DFT results

Task: estimate the PET-OMat-S (machine-learned potential) result for MgMn6Al2GaAs3 in P-6m2.
Answer: GH 70.29 GPa, Young's modulus (Voigt–Reuss–Hill average) 174.4 GPa, single-crystal elastic constant C11 243.5 GPa, single-crystal elastic constant C12 91.28 GPa, single-crystal elastic constant C13 32.01 GPa and single-crystal elastic constant C33 222.2 GPa

Q: What does DFT (PBE) give for InGaAlAs3 in Imm2?
A: The GH is 34.05 GPa and the Young's modulus (Voigt–Reuss–Hill average) is 85.75 GPa.